Computed values

Within r2SCAN+rVV10, a free-standing (110) film of 5 cation layers cut from tetragonal (P42/nmc) ZrO2 (indexed on a 3.6 × 3.6 × 5.2 Å cell, bare, held to its symmetry) (remark: not checked against measurements; keeps its phase only while its symmetry is held) is found to have a ΔE above the lowest-energy configuration found for the same film of 198 meV per cation.